First-principles data

- polar orthorhombic (Pca21) HfO2 with Sr on 6.25% of the cation sites and compensating vacancies on 3.12% of the O sites, (001)-oriented film at 0% biaxial strain, single Hf30Sr2O62 special quasirandom structure, lowest unconstrained polarization-switching path found for 32 formula units: r2SCAN+rVV10 V‡ per cation site 33.71 Å3, theoretical bandgap (at the transition state) 4.16 eV
- polar orthorhombic (Pca21) Hf0.5Zr0.5O2 with Sc on 6.25% of the cation sites and H on 3.12% of the anion sites, stress-free, one quasi-random Hf15Zr15Sc2O62H2 cell, uniform polarization reversal through the tetragonal structure: r2SCAN+rVV10 V‡ per cation site 33.40 Å3, theoretical bandgap (at the transition state) 4.60 eV
- B/Y co-doped rocksalt AlN with 8.33% B and 8.33% Y on the cation sites, cell and ions relaxed to zero stress, single Al40B4Y4N48 SQS cell: r2SCAN+rVV10 volume per cation 17.89 Å3
- non-polar orthorhombic (Pbcn) Hf0.5Zr0.5O2 with Al on 6.25% of the cation sites and Ta on 6.25% of the cation sites, clamped to the polar phase's (001) plane at -2% biaxial strain, in its own lowest orientation, one quasi-random Hf14Zr14Al2Ta2O64 cell: r2SCAN+rVV10 volume per cation 35.58 Å3, mean in-plane stress (tensile positive) -1.0 GPa
- planar-constrained hexagonal h-AlN with 4.17% of the cations replaced by Ga and 4.17% by La, cell and ions relaxed to zero stress, single Al44Ga2La2N48 SQS cell: r2SCAN+rVV10 volume per cation 20.46 Å3, c/a 1.278
- polar orthorhombic (Pca21) HfO2 with Ca on 6.25% of the cation sites and compensating vacancies on 3.12% of the O sites, (111) film at -2% biaxial strain, one quasi-random Hf30Ca2O62 cell, uniform polarization reversal with oxygen crossing the cation planes, through Pbcm: r2SCAN+rVV10 V‡ per cation site 32.37 Å3, theoretical bandgap (at the transition state) 3.90 eV
- polar orthorhombic (Pca21) ZrO2 with Tb on 18.8% of the cation sites and compensating vacancies on 4.69% of the O sites, cell and ions relaxed to zero stress, single Zr26Tb6O61 SQS cell: r2SCAN+rVV10 (remark: the polar phase is strongly distorted; a more distorted form of the stress-free polar phase is lower) volume per cation 34.87 Å3, average anion off-centring along the polar direction, relative to the fluorite sites 0.185 Å
- polar orthorhombic (Pca21) Hf0.5Zr0.5O2 with Mg on 6.25% of the cation sites and compensating vacancies on 3.12% of the O sites, (111) film at 0% biaxial strain, one quasi-random Hf15Zr15Mg2O62 cell, uniform polarization reversal through the tetragonal structure: r2SCAN+rVV10 (remark: the tetragonal structure is distorted) V‡ per cation site 33.28 Å3, theoretical bandgap (at the transition state) 4.52 eV
- antipolar orthorhombic (Pbca) HfO2 with Na on 6.25% of the cation sites and compensating vacancies on 4.69% of the O sites, stress-free, one quasi-random Hf30Na2O61 cell: r2SCAN+rVV10 volume per cation 33.13 Å3
- ZnO, layered hexagonal, buckling suppressed by constraint, Mn dopant on 4.17% of cation sites, cell and ions relaxed to zero stress, single Zn46Mn2O48 SQS cell: r2SCAN+rVV10 volume per cation 22.51 Å3, c/a 1.301, M_tot per cell (spin only, FM start) 10 μ_B
- Hf0.5Zr0.5O2:(Mg,W) in the polar Pca2₁ phase, on 3.12% and 3.12% of cation sites respectively, zero stress, one Hf15Zr15MgWO64 SQS supercell, best unconstrained minimum-energy path found for switching 32 f.u.: r2SCAN+rVV10 V‡ per cation site 33.29 Å3, theoretical bandgap (at the transition state) 3.16 eV
- layered hexagonal (held flat) AlN with Ca on 16.7% of the cation sites and Hf on 16.7% of the cation sites, clamped to the wurtzite phase's (0001) plane at 0% biaxial strain, one quasi-random Al32Ca8Hf8N48 cell: r2SCAN+rVV10 volume per cation 21.88 Å3, c/a 1.408, mean in-plane stress (tensile positive) -23.0 GPa
- ZrO2 + 6.25 at.% K (cation basis), orthorhombic Pbca, antipolar, with 4.69% of O sites empty to balance the dopant charge, cell and ions relaxed to zero stress, single Zr30K2O61 SQS cell: r2SCAN+rVV10 volume per cation 34.11 Å3
- wurtzite Al0.75Sc0.25N with Mg on 4.17% of the cation sites and Hf on 4.17% of the cation sites, stress-free, one quasi-random Al32Sc12Hf2Mg2N48 cell, uniform polarization reversal through the layered hexagonal structure: r2SCAN+rVV10 V‡ per cation site 21.97 Å3, axial ratio c/a at the transition state 1.295, theoretical bandgap (at the transition state) 2.26 eV
- Si,Ce:HfO2, orthorhombic Pbcn, 3.12% Si + 3.12% Ce on cation sites, cell and ions relaxed to zero stress, single Hf30SiCeO64 SQS cell: r2SCAN+rVV10 volume per cation 36.07 Å3
- polar orthorhombic (Pca21) Hf0.5Zr0.5O2 with Lu on 6.25% of the cation sites and compensating vacancies on 1.56% of the O sites, (001)-oriented film at 0% epitaxial strain, biaxial, one Hf15Zr15Lu2O63 special quasirandom structure, uniform switching through the t-phase: r2SCAN+rVV10 V‡ per cation site 33.76 Å3, theoretical bandgap (at the transition state) 4.21 eV